r2SCAN-D4//ωB97X-D3(BJ) gives the gas-phase dissociative electron attachment e⁻ + SH(NEtMe) → SH⁻ + NEtMe (remark: not checked against measurements) a reaction threshold energy from thermochemistry at 0 K of 0.04 eV.